Simulation summary

Cs4Mg2Cd2Sb3As (space group Fmm2) | HSE06 | calculated bandgap energy: 0.86 eV
HfSiCSn (space group Pmm2) | r2SCAN | formation energy: 0.58 eV per atom